formula & symmetry & system & method & remark & computed band gap [eV] & lab value \\
\hline
potassium calcium cadmium antimonide K$_{2}$CaCdSb$_{2}$ & P$\bar{4}$m2 & +2.4% uniaxial deformation along [100] & DD-r2SCANH & - & 1.6 & - \\
intermetallic Ir$_{6}$Zn$_{3}$Al$_{2}$Ga & Immm & under +1.2% shear between [001] and [010] & HSE06 & - & 0.0 & - \\
CuAu-ordered AgInS$_{2}$ & - & - & revPBE0 & - & 2.1 & AgInS2 (phase not stated): band gap = 1.95 eV \\
LuAlTa2O8 & Cmmm & - & HSE06 & - & 4.1 & - \\
B$_{2}$CTe & I$\bar{4}$2d & - & PBEsol & doubtful: the gap is so narrow that the bands may be crossed or inverted & 0.1 & - \\
AlSiTe$_{3}$ & C2/m & under biaxial strain of +1% in the (001) plane & GW (G₀W₀@HSE06) & - & 1.9 & - \\
ordered TaSi$_{1.5}$Ge$_{0.5}$C$_{2}$ & I$\bar{4}$m2 & under biaxial strain of -3% in the (110) plane & MS-PBEl & - & 0.0 & - \\
intermetallic Hf$_{2}$Pd$_{2}$LiAg & Amm2 & - & PBEsol & - & 0.0 & - \\
SrAuSb & P63/mmc & - & HISS & - & 0.0 & - \\
Na$_{4}$AuI$_{2}$Cl & P2/m & - & PBEsol & - & 2.3 & - \\
WVS3Se & P3m1, trigonal & (0001) plane strained biaxially by +1.5%, remaining dimensions unchanged & rVV10 & - & 0.0 & - \\
ordered GaTe$_{0.5}$S$_{0.5}$ & C2/m & - & HSE06+D3 & - & 1.4 & - \\